{"compound": "K2RhF8", "space_group": "C2/m", "method": "r2SCAN meta-GGA", "electron density of states mass [m_e]": 39, "effective density of conduction states at 300 K [per cm³]": 6.2e+21, "distance to the next conduction band of its spin [eV]": 0.00, "hole density of states mass [m_e]": 27, "effective density of valence states at 300 K [per cm³]": 3.5e+21, "distance to the next valence band of its spin [eV]": 0.24}